Calculated properties

* Co6NiPt12 (space group R-3): DFT-r2SCAN theoretical fundamental gap including spin–orbit effects 0.00 eV
* Pt4MnBa2Sb3 (space group P-4m2, no. 115): DFT-r2SCAN theoretical fundamental gap including spin–orbit effects 0.00 eV
* ZnAu2SrGe (space group Imm2, no. 44): DFT-r2SCAN theoretical fundamental gap including spin–orbit effects 0.00 eV
* RhPt14Sb (space group Cmmm): DFT-r2SCAN theoretical fundamental gap including spin–orbit effects 0.00 eV
* SrBa2B18 (space group P4/mmm, no. 123): DFT-HSE06 theoretical fundamental gap including spin–orbit effects 0.38 eV
* Ca3Cd4ZnO8 (space group C2/m): DFT-HSE06 theoretical fundamental gap including spin–orbit effects 2.44 eV
* Ti3Ta2Al3 (space group Immm): DFT-r2SCAN theoretical fundamental gap including spin–orbit effects 0.00 eV
* Sc6Te3SeS2 (space group C2/m): DFT-r2SCAN theoretical fundamental gap including spin–orbit effects 0.00 eV